Simulation summary

Crystal & Space group & System & experiment & Functional & Remark & Calculated bandgap [eV] \\
\hline
Cu2CdSnTeS3 & Cm & - & - & GW (G₀W₀@HSE06) & - & 0.7 \\
Li$_{3}$SbTe$_{4}$ & I$\bar{4}$2m, No. 121 & - & - & HSE06 & - & 1.5 \\
PbGe$_{2}$Te$_{3}$ & Cm, No. 8 & - & - & HSE06 & - & 0.9 \\
MnAlSn & Pnma & +1.6% biaxial strain in the (001) plane, other dimensions held & - & HSE06 & - & 1.7 \\
CdZn$_{3}$Te$_{4}$ & Amm2, No. 38 & - & - & PBEsol+D3(BJ) & - & 0.8 \\
TiFeIrIn & F$\bar{4}$3m, No. 216 & - & - & r2SCAN & doubtful: the gap is so narrow that the bands may be crossed or inverted & 0.0 \\
In$_{2}$AlAs$_{2}$Sb & I$\bar{4}$m2, No. 119 & at a pressure of 3 GPa & - & r2SCAN0 & - & 1.9 \\
Cd2PtAg & Pmmm & on the lattice of Mg2PtAg & - & HISS & - & 0.0 \\
Lu$_{2}$Ir$_{3}$Ga & R$\bar{3}$m, No. 166 & - & - & HISS & - & 0.0 \\
GaB3N4 & Pm & on the lattice of ScB3N4 & - & PBEsol & - & 1.4 \\
MoAlSi & P3212 & - & - & HSE06 & - & 0.0 \\
L12 PdCu$_{3}$ & Pm$\bar{3}$m, No. 221 & at a pressure of 4.5 GPa & PdCu3 (Fm-3m) at ambient pressure: band gap = 0 eV (a metal, no gap) & LDA & - & 0.0 \\
Ge2 S1 Se1 Te2 & P3m1, No. 156 & - & - & HSE06 & - & 0.0 \\
Y2PdAg & P4/mmm & -2% biaxial strain in the (110) plane & - & r2SCAN+SOC & - & 0.0 \\
lithium indium disulfide (LiInS$_{2}$) & I4/mcm, No. 140 & - & LiInS2 (Pna21): band gap = 3.6 eV & optB88-vdW & - & 1.6 \\
CsNaO & P4/nmm, No. 129 & - & - & evGW0@PBEsol & - & 2.9 \\